Calculated properties

Q: What does revPBE give for LiVF₄ (I4₁/a) (spins alternating (001) planes)?
A: The largest local magnetic moment (spin contribution) is 1.796 μ_B.

Task: estimate the PW91 result for bcc iron.
Answer: total magnetic moment per atom 2.2 μB/atom
In experiments on it, the saturation moment per atom is 2.2 μB (bcc, 0 K).

Task: estimate the SevenNet-l3i5 (machine-learned potential) result for matlockite (PbFCl) (+3% biaxial strain in the (001) plane).
Answer: strain-induced change in total energy 5.956 meV/atom and mean biaxial stress (tension positive) 1.438 GPa

Q: What does DFT-PBEsol give for MgCd2HgTe4 (Cm)?
A: The theoretical density is 5.843 g/cm3, the avg. NN distance rNN is 2.800 angstrom, the lattice parameter a is 15.22 angstrom, the b lattice parameter is 4.598 angstrom, the c is 7.922 angstrom and the conventional unit-cell parameter β is 100.1 degrees.

Task: estimate the DFT (LDA) result for Ba₂PdO₃ (Immm) (+3% biaxial strain in the (001) plane).
Answer: density of states within about 0.2 eV of the Fermi energy 0.183 states/eV per atom, strain-induced change in total energy 19.95 meV/atom and mean biaxial stress (tension positive) 5.914 GPa

Q: What does DFT-PBEsol give for Li₂PtGa (F4̄3m) (+1.5% biaxial strain in the (110) plane)?
A: The theoretical density is 8.348 g/cm3, the avg. NN distance rNN is 2.595 angstrom, the shortest center-to-vertex distance in the Pt coordination polyhedron is 2.602 angstrom, the distance from Pt to its farthest first-shell neighbor is 2.640 angstrom and the perpendicular strain ε⊥ along the (110) normal is -1.120 %.

Q: What does HSE03 give for HfZrTiSiO₈ (I4̄m2) (+1% biaxial strain in the (110) plane)?
A: The computed band gap Eg is 5.0 eV.

Task: estimate the DFT-r2SCAN result for Nb₃Ga₂ (P4/mbm).
Answer: density of states within about 0.2 eV of the Fermi energy 0.368 states/eV per atom